Computed values

According to r2SCAN meta-GGA, tetragonal Pu4YCo3 (I4/mcm, tetragonal) (remark: doubtful) has a K0 of 60 GPa.